Simulation summary

missing O atom with F added, near the boundary of amorphous HfO2 on amorphous InGaZn4O7, 0.2 Å into the a-HfO2 from interface 1 by r2SCAN (remark: one site in one model; the defect moves or rebonds away from this site; a lower structure may be missing; its depth differs with its charge; not checked against measurements) => Eb(F) referenced to F interstitial 4.1 Å inside a-HfO2, bound > 0, EF = EV of a-InGaZn4O7 0.11 eV, binding energy of F relative to interstitial F at 4.1 Å into the amorphous HfO2, positive for bound, EF at the a-InGaZn4O7 midgap 0.11 eV, F dissociation energy to interstitial F 4.1 Å into a-HfO2, EF at the CBM of a-InGaZn4O7 0.11 eV